compound	method	remark	calculated HOMO-LUMO gap, band tails counted [eV]
am-La₂O₃	PBEsol on r2SCAN+rVV10 cells	a learned potential made the glass	3.30